Simulation summary

compound, space group, method, remark, formation energy per atom [eV/atom]
Sr₅Mg, "P6̄2m, hexagonal", PET-OMat-S (machine-learned potential), -, 0.05
K₂Li₂TiSe₄, "C222, orthorhombic", SCAN, doubtful: it includes the strain energy of another functional's geometry, -1.43
Nb₂WSeS₅, "Cm, monoclinic", PET-MAD-S 1.6 (machine-learned potential), doubtful: it includes the strain energy of another functional's geometry, -1.00
ordered AlP₀.₅As₀.₅, "Pca2₁, orthorhombic", HSE06, -, -0.50
RuNi₄Ga₅, "P4/mmm, tetragonal", r2SCAN, -, -0.36
Sc₄RhGa₃, "P4/mmm, tetragonal", HSE06, doubtful: it includes the strain energy of another functional's geometry, -0.80
Ba₂Ir₂BGe₂, "C2/m, monoclinic", r2SCAN, -, -0.72
Hf₂TaSe₆, "R3̄, rhombohedral", r2SCAN+rVV10, -, -1.30
Li4OBrCl, Cmcm, r2SCAN, -, -1.98
Pt₂CuZn, "I4/mmm, tetragonal", SOGGA, doubtful: it includes the strain energy of another functional's geometry, -0.35
Co₁₂CuPd₃, "P6̄m2, hexagonal", PET-OMat-S (machine-learned potential), -, 0.06
LiAg₃Pb₄Te₄F₄, "I4̄2m, tetragonal", PBEsol, -, -1.06
La₂YAg₆Al₆, "Fmmm, orthorhombic", PBEsol, -, -0.35
ordered CoAl₁.₅Ga₀.₅, "Pn3̄m, cubic", BEEF-vdW, -, -0.23
PdNiSn, "P6̄2m, hexagonal", r2SCAN, -, -0.26
Nb₄AuSiC₂, "P6̄m2, hexagonal", HSE06, doubtful: it includes the strain energy of another functional's geometry, -0.59
TiNiCo₆, "Fm3̄m, cubic", MACE-MPA-0 (machine-learned potential), -, -0.08
ordered Ga₀.₄Al₀.₆As₀.₂Sb₀.₈, "Cm, monoclinic", HSE06, -, -0.31
KSr₂BiO₅, "Immm, orthorhombic", mBEEF, doubtful: it includes the strain energy of another functional's geometry, -2.14
Co₇Ag₃, "Amm2, orthorhombic", PBEsol, -, 0.30
MgBi₂O₄, "C2/m, monoclinic", HSE06, -, -1.54
La₃AuGa₃Ge₂, "P6̄2m, hexagonal", PET-MAD-S 1.6 (machine-learned potential), -, -0.75
Co₆Ga₅Al, "Cmmm, orthorhombic", PBEsol, -, -0.38
CuSnBiTe₃, "P2₁/m, monoclinic", BEEF-vdW, doubtful: it includes the strain energy of another functional's geometry, -0.12
YScTa₂Ir₄Sb₂P₂, "Pm, monoclinic", PET-OMAD-S (machine-learned potential), -, -0.69
Rb₂Cu₂HfTe₄, "C222, orthorhombic", r2SCAN, -, -0.88
Ta₄FeRh, "P4/mcc, tetragonal", SevenNet-0 (machine-learned potential), -, -0.33
Sc4SiPS2, I-4m2, r2SCAN+rVV10, doubtful: it includes the strain energy of another functional's geometry, -1.79
Mg₂Rh₅AlB₂, "P4/mbm, tetragonal", PBEsol, -, -0.72
Cu4Al4TeSe3S4, P1, PBEsol, -, -0.66
K₂PbSn₂Se₄, "C2/m, monoclinic", r2SCAN+rVV10, doubtful: it includes the strain energy of another functional's geometry, -0.83
ZnTa2O6, P42/mnm, r2SCAN+D3(BJ)-ATM, -, -2.80